DFT results

With PBEsol, we obtain for Al6P2SbAs3 (space group Cm) (remark: doubtful: it includes the strain energy of another functional's geometry) an energy of mixing from Al3PAs2 and Al3PSb2 in the Cm structure of 12.82 meV/atom.